First-principles data

r²SCAN+rVV10 gives wurtzite Al0.67Sc0.33N doped with 12.5% La on the cation sites (stress-free, one quasi-random Al26Sc16La6N48 cell) (remark: this method missed its lab check) an electronic dielectric constant in the basal plane of 5.63 and an εzz^∞ (z ∥ c) of 5.78.